{"formula": "ordered Hf₀.₂₅Zr₀.₇₅Se₂", "sg": "No. 47", "xc": "r²SCAN", "remark": "doubtful", "DOS within ~0.4 eV of EF [states/eV per atom]": 0.286}
{"formula": "Al₃Ta₃As₈", "sg": "No. 174", "case": "keeping the Al₃V₃As₈ lattice", "xc": "GGA-PBEsol", "DOS within ~0.4 eV of EF [states/eV per atom]": 0.392}
{"formula": "Ta₅Ge₃", "sg": "No. 193", "xc": "GGA-PBEsol", "remark": "doubtful", "DOS within ~0.4 eV of EF [states/eV per atom]": 0.638}
{"formula": "ditantalum carbide", "sg": "No. 227", "xc": "r²SCAN", "remark": "doubtful: the average over energy may be far from the value at the Fermi level itself, and can even change the other way", "DOS within ~0.4 eV of EF [states/eV per atom]": 0.648}
{"formula": "Nb₃W₃C₂N₄", "sg": "No. 8", "xc": "RPBE", "DOS within ~0.4 eV of EF [states/eV per atom]": 0.176}
{"formula": "Hf3Co2Si3", "sg": "Cmcm", "case": "+2% biaxial strain in the (001) plane", "xc": "r²SCAN", "DOS within ~0.4 eV of EF [states/eV per atom]": 0.676}
{"formula": "ordered SnReS₃.₅Se₀.₅", "sg": "No. 156", "xc": "PBE+rVV10L", "DOS within ~0.4 eV of EF [states/eV per atom]": 0.353}
{"formula": "Fe7NiB4", "sg": "Amm2", "xc": "r²SCAN", "DOS within ~0.4 eV of EF [states/eV per atom]": 0.470, "spin polarisation of the electronic states near the Fermi level [%]": -39.01, "largest atomic spin magnetic moment [μB]": 2.523}
{"formula": "WMo₂ReS₈", "sg": "No. 187", "xc": "DFT-LDA", "DOS within ~0.4 eV of EF [states/eV per atom]": 0.253}
{"formula": "Co₄Hf₄Si₇", "sg": "No. 139", "case": "biaxially strained by -1% in the (001) plane", "xc": "GGA-PBE", "DOS within ~0.4 eV of EF [states/eV per atom]": 0.466, "strain energy per atom [meV per atom]": 4.007, "⟨σ∥⟩ (tension positive) [GPa]": -4.528}
{"formula": "VTaO₄", "sg": "No. 119", "case": "spin-paired calculation", "xc": "GGA-PBEsol", "DOS within ~0.4 eV of EF [states/eV per atom]": 0.495, "ΔE with respect to the FM-initialized state [meV per V atom]": 340.7}
{"formula": "NbZr₃O₈", "sg": "No. 166", "case": "external pressure of 7.5 GPa", "xc": "GGA-PBE", "remark": "doubtful", "DOS within ~0.4 eV of EF [states/eV per atom]": 0.315}
{"formula": "ordered Ta₀.₅Nb₀.₅N", "sg": "No. 10", "case": "external pressure of 3 GPa", "xc": "LAK", "DOS within ~0.4 eV of EF [states/eV per atom]": 0.368}
{"formula": "TiNbGeSi₃", "sg": "No. 21", "case": "keeping the TiZrGeSi₃ lattice", "xc": "r2SCAN+rVV10", "DOS within ~0.4 eV of EF [states/eV per atom]": 0.295}
{"formula": "CoWP", "sg": "No. 62", "case": "+3.6% shear deformation between [010] and [001]", "xc": "DFT-LDA", "DOS within ~0.4 eV of EF [states/eV per atom]": 0.612}
{"formula": "CuNi2O4", "sg": "Fd-3m", "case": "+1.6% biaxial strain in the (001) plane", "xc": "GGA-PBEsol", "remark": "doubtful", "DOS within ~0.4 eV of EF [states/eV per atom]": 0.557, "spin polarisation of the electronic states near the Fermi level [%]": 34.36, "⟨σ∥⟩ (tension positive) [GPa]": 2.226}